Q: What does r2SCAN+rVV10 give for the Sr4GeAs4 (110) surface [#218]?
A: The ionization energy is 3.13 eV.

Task: estimate the r2SCAN+rVV10 result for ScRuH3 [#221].
Answer: volume 8.6 Å³/atom